Within DFT (r2SCAN), Ti3Os2Zn [P4/mmm] is found to have a mass per unit volume of 11.04 g/cc, a formation energy with respect to competing phases of 1 meV per atom, a cohesive energy (E_coh) of 5.92 eV per atom and a N(E_F) of 0.17 per eV per atom.

CuHf2Si2 [C2/m, #12] was studied in DFT (r2SCAN), where its mass per unit volume equals 10.03 g/cc, its formation energy with respect to competing phases equals 9 meV per atom, its cohesive energy (E_coh) equals 5.91 eV per atom and its N(E_F) equals 0.36 per eV per atom.

Sc3Se2S2 [R-3m, #166] was studied in DFT (r2SCAN), where its mass per unit volume equals 3.88 g/cc, its formation energy with respect to competing phases equals 101 meV per atom, its cohesive energy (E_coh) equals 5.29 eV per atom and its N(E_F) equals 0.27 per eV per atom.

PtPb2O6 [Pnnm, #58] was studied in DFT (r2SCAN), where its mass per unit volume equals 9.39 g/cc, its formation energy with respect to competing phases equals 18 meV per atom and its cohesive energy (E_coh) equals 4.02 eV per atom.

SrGeTeO6 [P312, #149] was studied in DFT (r2SCAN), where its mass per unit volume equals 5.24 g/cc, its formation energy with respect to competing phases equals -58 meV per atom and its cohesive energy (E_coh) equals 4.75 eV per atom.

Within r²SCAN+rVV10, Nd2Be2SiO7 [P-421m] is found to have a mass per unit volume of 5.50 g/cc and a formation energy with respect to competing phases of -20 meV per atom.

Ga4As2O9 [Pbam] was studied in DFT (r2SCAN), where its mass per unit volume equals 5.15 g/cc, its formation energy with respect to competing phases equals 11 meV per atom and its cohesive energy (E_coh) equals 4.65 eV per atom.

SnInCuSe4 [Imma, #74] was studied in DFT (r2SCAN), where its mass per unit volume equals 6.01 g/cc, its formation energy with respect to competing phases equals 14 meV per atom and its cohesive energy (E_coh) equals 3.30 eV per atom. Measurements on SnInCuSe4 (tetragonal) find a density of 5.58 g/cm³ (calculated from X-ray cell).

Within DFT (r2SCAN), AlMn3C [Pm-3m, #221] is found to have a mass per unit volume of 5.46 g/cc, a formation energy with respect to competing phases of -8 meV per atom, a cohesive energy (E_coh) of 4.36 eV per atom and a N(E_F) of 0.52 per eV per atom.

Within r²SCAN+rVV10, NiSrTeO6 [P312, #149] is found to have a mass per unit volume of 5.23 g/cc, a formation energy with respect to competing phases of -45 meV per atom and a cohesive energy (E_coh) of 4.65 eV per atom.

Within DFT (r2SCAN), YCoSi2 [Cmcm] is found to have a mass per unit volume of 5.26 g/cc, a formation energy with respect to competing phases of -11 meV per atom and a N(E_F) of 0.44 per eV per atom.

Within DFT (r2SCAN), Tl6IO12 [R-3, #148] is found to have a mass per unit volume of 9.65 g/cc, a formation energy with respect to competing phases of -41 meV per atom, a cohesive energy (E_coh) of 3.23 eV per atom and a N(E_F) of 0.06 per eV per atom.

Within DFT (r2SCAN), Cd4OSe3 [P-43m, #215] is found to have a mass per unit volume of 5.81 g/cc, a formation energy with respect to competing phases of 89 meV per atom and a cohesive energy (E_coh) of 2.64 eV per atom.

Within r²SCAN+U, Cu2CoB2O6 [P21/c] is found to have a mass per unit volume of 4.61 g/cc and a formation energy with respect to competing phases of 33 meV per atom.

Within DFT (r2SCAN), BaCo2N2 [I4/mcm] is found to have a mass per unit volume of 5.73 g/cc, a formation energy with respect to competing phases of 36 meV per atom, a cohesive energy (E_coh) of 4.59 eV per atom and a N(E_F) of 0.21 per eV per atom.

chalcopyrite SnMgAs2 was studied in r²SCAN+rVV10, where its mass per unit volume equals 4.44 g/cc, its formation energy with respect to competing phases equals -24 meV per atom and its cohesive energy (E_coh) equals 3.25 eV per atom.

Bi8Pt3Rh [P2/m, #10] was studied in r²SCAN+rVV10, where its mass per unit volume equals 12.56 g/cc, its formation energy with respect to competing phases equals 5 meV per atom, its cohesive energy (E_coh) equals 3.97 eV per atom and its N(E_F) equals 0.32 per eV per atom.

Ga2Te5 [C2/m, #12] was studied in r²SCAN+rVV10, where its mass per unit volume equals 5.76 g/cc, its formation energy with respect to competing phases equals 7 meV per atom and its cohesive energy (E_coh) equals 2.94 eV per atom. Experiment gives Ga2Te5 (tetragonal, I4/m) a density of 5.85 g/cm³.

Within r²SCAN+rVV10, In2MgSe2S2 [R-3m, #166] is found to have a mass per unit volume of 4.43 g/cc, a formation energy with respect to competing phases of 9 meV per atom and a cohesive energy (E_coh) of 3.65 eV per atom.

Within DFT (r2SCAN), SnNi4Sc [F-43m, #216] is found to have a mass per unit volume of 8.29 g/cc, a formation energy with respect to competing phases of -20 meV per atom, a cohesive energy (E_coh) of 4.67 eV per atom and a N(E_F) of 0.72 per eV per atom.

AlNa3F6 [P2_1/c, #14] was studied in DFT (r2SCAN), where its mass per unit volume equals 3.02 g/cc, its formation energy with respect to competing phases equals -34 meV per atom and its cohesive energy (E_coh) equals 4.61 eV per atom. As measured, it has a density of 2.97 g/cm³ (cryolite, 298 K).

Sn2Zn3Pt2 [P6_3/mmc, #194] was studied in r²SCAN+rVV10, where its mass per unit volume equals 10.91 g/cc, its formation energy with respect to competing phases equals -25 meV per atom, its cohesive energy (E_coh) equals 3.93 eV per atom and its N(E_F) equals 0.25 per eV per atom.

MgB4 [Pnma, #62] was studied in DFT-LDA, where its mass per unit volume equals 2.61 g/cc and its formation energy with respect to competing phases equals -2 meV per atom. Experiment gives it a density of 2.495 g/cm³ (pycnometry).

Within DFT (r2SCAN), Au3RhHf2 [P4mm, #99] is found to have a mass per unit volume of 16.37 g/cc, a formation energy with respect to competing phases of -37 meV per atom, a cohesive energy (E_coh) of 5.45 eV per atom and a N(E_F) of 0.43 per eV per atom.